DFT results

| Crystal | Space group | System | Theory | Remark | Result |
|---|---|---|---|---|---|
| unsupported (001) nanosheet comprising 6 cationic layers of orthorhombic Pca21-Hf₀.₅Zr₀.₅O₂ | - | polar axis c, Hf and Zr in alternate planes, 1×2 cell, with 2 × (OH⁻ added on the positive face and H⁺ added on the negative face), doped with 1 Y for Hf and 1 interstitial H per 53 Å² cell, dopants in the outermost cation layer at the polarization's positive face | one-shot HSE06 on r2SCAN+rVV10 orbitals and geometries | not checked against measurements; includes a lasting rearrangement of the host; sensitive to the arrangement of H; the k-mesh can miss a band edge | ionisation energy (polarization's positive face) 7.02 eV; ionisation energy (polarization's negative face) 6.58 eV; electron affinity (polarization's positive face) 1.75 eV; electron affinity (polarization's negative face) 1.31 eV; computed band gap (counting any surface states) 5.27 eV |
| cubic BN (F-43m) with Se on 6.25% of the N sites (5.3×10²¹ cm⁻³) | - | periodic array of neutral dopants, at the undoped r2SCAN lattice, no spin-orbit coupling | HSE06 on r2SCAN geometries | this method missed its lab check; the Fermi level is uncertain | Fermi level above the valence band edge 5.958 eV |
| free-standing ZrO₂ slab (parent phase: tetragonal P42/nmc, orientation: (101), cation layers: 6) | - | indexed on a 3.6 × 3.6 × 5.2 Å cell, with 2 H2O taken up on each face, doped with 1 Al for Zr and 1 interstitial H per 45 Å² cell, dopants in the outermost cation layer | PBEsol on r2SCAN+rVV10 geometries | not checked against measurements | solution energy (taking up corundum and H2O and giving off monoclinic ZrO2) -0.593 eV per Al |
| Al8SbAs7 | F-43m | Pb on Al's site, an ordered alloy, on the 16e site with 4 As neighbours at a mean 2.48 Å | DFT-r2SCAN | - | distance from the Pb atom to its nearest neighbour, As (charge -1) 2.82 Å; displacement of the Pb atom from the lattice site (charge -1) 0.41 Å |
| OH-covered a-SiO₂ with 4.1 OH sites per nm² | - | reaction O-H* + O-InCl2* → (O)2InCl* + HCl (later ligand exchange; following O-H* + InCl3 → O-InCl2* + HCl; the grafted In is bonded to one O and one OH of the surface), 1.45 nm² surface cell | r2SCAN+rVV10 | one patch of a glass that a learned potential made | highest occupied level of the slab (before the step, relative to vacuum) -8.30 eV; lowest unoccupied level of the slab (before the step, relative to vacuum) -3.14 eV |
| HfO2 | Pca21 | F on O's site next to Mg on Hf's site, charge 0, spin 1/2, on the O site with 3 Hf at a mean 2.10 Å, about C1 symmetry, nucleus: F with 2 Hf at 2.10 to 2.22 Å and 1 Mg at 2.33 Å, part of the defect, 3.06 Å from the atom with the most spin | DFT-HSE06 | this charge is never the stable one; the electron may be partly the host's own; in a test radical the isotropic part was over 25% off the all-electron value | isotropic ¹⁹F hyperfine coupling a -1.29 MHz; axial ¹⁹F hyperfine coupling b (A∥ = a + 2b) 3.92 MHz |
| alpha-aluminum(III) oxide | R3̄c | carbon-on-oxygen substitution, μ_tot(q = +6) = 0 μB, μ_tot(q = +5) = 1 μB, q = +5 in a metastable atomic configuration | DFT-r2SCAN | it has rearranged away from the named sites; one charge is never the lowest (negative U); the same atoms are lower as another defect; an unsure charge correction | mass-weighted displacement ΔQ between the charge states (+6/+5) 2.72 amu^½ Å; largest displacement of an atom between the charge states (+6/+5) 0.35 Å |
| hexagonal lanthanum sesquioxide | - | fluorine-on-oxygen substitution next to the oxygen vacancy, charge -2, spin 3/2, on the O site with 6 La at a mean 2.73 Å and the O site with 4 La at a mean 2.39 Å, about Cs symmetry, nucleus: O with 4 La at 2.35 to 2.46 Å, 5.98 Å from the atom with the most spin | DFT-HSE06 | the ground state is unsure | net p spin on the atom (in its PAW sphere) 0.003 electrons |